Crystal & Symmetry & System & Functional & Remark & Result & measured \\
\hline
tetragonal Al$_{2}$GaYN$_{4}$ & No. 111 & - & GGA-PBEsol & - & stiffness matrix element C13 140.0 GPa; stiffness matrix element C33 221.6 GPa; stiffness matrix element C44 74.55 GPa & - \\
hexagonal Sr$_{3}$SeTe$_{2}$ & No. 187 & - & GGA-PBEsol & - & stiffness matrix element C13 22.17 GPa; stiffness matrix element C33 79.05 GPa; stiffness matrix element C44 23.70 GPa; Poisson's ratio ν$_{H}$ in the Hill approximation 0.260; longitudinal sound velocity v$_{l}$ (polycrystalline) 3.696 km s⁻¹; transverse elastic wave velocity in the polycrystal 2.105 km s⁻¹ & - \\
trigonal PbGe$_{2}$Te$_{3}$ & No. 164 & - & GGA-PBEsol & - & stiffness matrix element C13 37.02 GPa; stiffness matrix element C33 85.12 GPa; stiffness matrix element C44 58.39 GPa; Poisson's ratio ν$_{H}$ in the Hill approximation 0.204; longitudinal sound velocity v$_{l}$ (polycrystalline) 3.785 km s⁻¹; transverse elastic wave velocity in the polycrystal 2.307 km s⁻¹ & - \\
tetragonal CuSrO$_{2}$ & No. 123 & at the lattice parameters of CaCuO$_{2}$ & GGA-PBEsol & - & stiffness matrix element C13 109.6 GPa; stiffness matrix element C33 253.5 GPa; stiffness matrix element C44 89.55 GPa; Poisson's ratio ν$_{H}$ in the Hill approximation 0.280; longitudinal sound velocity v$_{l}$ (polycrystalline) 7.102 km s⁻¹; transverse elastic wave velocity in the polycrystal 3.925 km s⁻¹ & - \\
beta-InSe & P63/mmc & - & r2SCAN+rVV10+SOC & - & stiffness matrix element C13 11.83 GPa; stiffness matrix element C33 34.53 GPa; stiffness matrix element C44 8.86 GPa; Poisson's ratio ν$_{H}$ in the Hill approximation 0.271 & - \\
hexagonal ZnO & No. 186 & - & r²SCAN & - & stiffness matrix element C13 107.6 GPa; stiffness matrix element C33 234.3 GPa; stiffness matrix element C44 36.20 GPa; Poisson's ratio ν$_{H}$ in the Hill approximation 0.373; longitudinal sound velocity v$_{l}$ (polycrystalline) 5.989 km s⁻¹; transverse elastic wave velocity in the polycrystal 2.692 km s⁻¹ & ZnO (wurtzite, P63mc): Poisson's ratio = 0.35 (single crystal, average computed from measured stiffnesses), transverse speed of sound = 2945 m/s, or 2.945 km/s; ZnO (zincite, P63mc): longitudinal speed of sound = 6.4 km/s \\
tetragonal Co$_{2}$TiZrAs$_{2}$ & No. 115 & - & GGA-PBEsol & - & stiffness matrix element C13 108.5 GPa; stiffness matrix element C33 301.7 GPa; stiffness matrix element C44 88.81 GPa; Poisson's ratio ν$_{H}$ in the Hill approximation 0.273; longitudinal sound velocity v$_{l}$ (polycrystalline) 6.312 km s⁻¹; transverse elastic wave velocity in the polycrystal 3.529 km s⁻¹ & - \\
rhombohedral ZnSiN$_{2}$ & No. 160 & - & GGA-PBEsol & - & stiffness matrix element C13 95.63 GPa; stiffness matrix element C33 369.6 GPa; stiffness matrix element C44 77.26 GPa; Poisson's ratio ν$_{H}$ in the Hill approximation 0.284; longitudinal sound velocity v$_{l}$ (polycrystalline) 8.014 km s⁻¹; transverse elastic wave velocity in the polycrystal 4.398 km s⁻¹ & - \\
tetragonal Al$_{2}$AsSb & No. 115 & - & LDA & - & stiffness matrix element C13 48.61 GPa; stiffness matrix element C33 95.30 GPa; stiffness matrix element C44 43.76 GPa; Poisson's ratio ν$_{H}$ in the Hill approximation 0.273; Vickers hardness (empirical model) 5.191 GPa; longitudinal sound velocity v$_{l}$ (polycrystalline) 5.199 km s⁻¹ & - \\
tetragonal PbLi$_{4}$Se$_{2}$I$_{2}$ & No. 123 & - & GGA-PBEsol & - & stiffness matrix element C13 17.24 GPa; stiffness matrix element C33 35.74 GPa; stiffness matrix element C44 8.37 GPa; Poisson's ratio ν$_{H}$ in the Hill approximation 0.311; longitudinal sound velocity v$_{l}$ (polycrystalline) 3.031 km s⁻¹; transverse elastic wave velocity in the polycrystal 1.586 km s⁻¹ & - \\
trigonal Pb$_{2}$Pt & No. 164 & - & PBE+D3(BJ) & - & stiffness matrix element C13 47.93 GPa; stiffness matrix element C33 82.32 GPa; stiffness matrix element C44 23.35 GPa; Poisson's ratio ν$_{H}$ in the Hill approximation 0.376; longitudinal sound velocity v$_{l}$ (polycrystalline) 2.298 km s⁻¹; transverse elastic wave velocity in the polycrystal 1.024 km s⁻¹ & - \\
AlB2-type YB$_{2}$ & No. 191 & - & GGA-PBE & - & stiffness matrix element C13 79.25 GPa; stiffness matrix element C33 339.3 GPa; stiffness matrix element C44 163.1 GPa; Poisson's ratio ν$_{H}$ in the Hill approximation 0.145; longitudinal sound velocity v$_{l}$ (polycrystalline) 8.547 km s⁻¹; transverse elastic wave velocity in the polycrystal 5.507 km s⁻¹ & - \\
tetragonal InAu & No. 123 & initialized in the P4/mmm phase & GGA-PBEsol & - & stiffness matrix element C13 89.32 GPa; stiffness matrix element C33 156.4 GPa; stiffness matrix element C44 22.13 GPa; Poisson's ratio ν$_{H}$ in the Hill approximation 0.416; longitudinal sound velocity v$_{l}$ (polycrystalline) 3.156 km s⁻¹; transverse elastic wave velocity in the polycrystal 1.194 km s⁻¹ & - \\
hexagonal MoW$_{3}$S$_{8}$ & No. 187 & - & rVV10 & - & stiffness matrix element C13 12.89 GPa; stiffness matrix element C33 57.08 GPa; stiffness matrix element C44 14.18 GPa; Poisson's ratio ν$_{H}$ in the Hill approximation 0.235 & - \\
tetragonal TaScO$_{4}$ & No. 119 & - & GGA-PBEsol & - & stiffness matrix element C13 123.8 GPa; stiffness matrix element C33 189.0 GPa; stiffness matrix element C44 32.49 GPa; Poisson's ratio ν$_{H}$ in the Hill approximation 0.358; longitudinal sound velocity v$_{l}$ (polycrystalline) 6.408 km s⁻¹; transverse elastic wave velocity in the polycrystal 3.013 km s⁻¹ & - \\
ScSi2TaO8 & I-4m2 & - & LDA & - & stiffness matrix element C13 160.3 GPa; stiffness matrix element C33 515.8 GPa; stiffness matrix element C44 114.7 GPa; Poisson's ratio ν$_{H}$ in the Hill approximation 0.298; longitudinal sound velocity v$_{l}$ (polycrystalline) 8.473 km s⁻¹; transverse elastic wave velocity in the polycrystal 4.544 km s⁻¹ & - \\
Al2SeS & P-6m2 & - & PBE+D3(BJ) & - & stiffness matrix element C13 9.65 GPa; stiffness matrix element C33 37.75 GPa; stiffness matrix element C44 8.94 GPa; Poisson's ratio ν$_{H}$ in the Hill approximation 0.249 & - \\
trigonal Bi$_{3}$Al$_{2}$In & No. 156 & at the lattice parameters of InAl$_{2}$Sb$_{3}$ & GGA-PBEsol & doubtful & stiffness matrix element C13 42.28 GPa; stiffness matrix element C33 94.96 GPa; stiffness matrix element C44 15.97 GPa & - \\
tetragonal SrNa$_{4}$Se$_{2}$I$_{2}$ & No. 123 & - & GGA-PBEsol & - & stiffness matrix element C13 13.84 GPa; stiffness matrix element C33 23.82 GPa; stiffness matrix element C44 5.25 GPa; Poisson's ratio ν$_{H}$ in the Hill approximation 0.367; longitudinal sound velocity v$_{l}$ (polycrystalline) 2.843 km s⁻¹; transverse elastic wave velocity in the polycrystal 1.302 km s⁻¹ & - \\
tetragonal ZrCdCu$_{2}$Se$_{4}$ & No. 121 & - & r²SCAN & - & stiffness matrix element C13 54.80 GPa; stiffness matrix element C33 77.37 GPa; stiffness matrix element C44 15.67 GPa; Poisson's ratio ν$_{H}$ in the Hill approximation 0.397; longitudinal sound velocity v$_{l}$ (polycrystalline) 3.845 km s⁻¹; transverse elastic wave velocity in the polycrystal 1.592 km s⁻¹ & - \\
δ-WN & P-6m2 & - & r²SCAN & - & stiffness matrix element C13 281.6 GPa; stiffness matrix element C33 728.5 GPa; stiffness matrix element C44 126.2 GPa; Poisson's ratio ν$_{H}$ in the Hill approximation 0.303; longitudinal sound velocity v$_{l}$ (polycrystalline) 6.314 km s⁻¹; transverse elastic wave velocity in the polycrystal 3.355 km s⁻¹ & - \\
rhombohedral In$_{2}$PAs & No. 166 & - & GGA-PBEsol & - & stiffness matrix element C13 62.46 GPa; stiffness matrix element C33 107.3 GPa; stiffness matrix element C44 45.64 GPa; unscreened plasma energy averaged over polarisation directions 6.708 eV; bare in-plane plasma frequency ω$_{p}$,ab 6.657 eV; Drude ħω_p (c-axis component) 6.810 eV & - \\
LuIn2Ga & P4/mmm & - & GGA-PBEsol & - & stiffness matrix element C13 52.80 GPa; stiffness matrix element C33 99.26 GPa; stiffness matrix element C44 35.01 GPa; Poisson's ratio ν$_{H}$ in the Hill approximation 0.300; longitudinal sound velocity v$_{l}$ (polycrystalline) 3.468 km s⁻¹; transverse elastic wave velocity in the polycrystal 1.854 km s⁻¹ & - \\
NaLi5Bi2 & P3m1 & - & LDA & - & stiffness matrix element C13 4.88 GPa; stiffness matrix element C33 60.93 GPa; stiffness matrix element C44 13.89 GPa; Poisson's ratio ν$_{H}$ in the Hill approximation 0.187; longitudinal sound velocity v$_{l}$ (polycrystalline) 3.398 km s⁻¹; transverse elastic wave velocity in the polycrystal 2.108 km s⁻¹ & - \\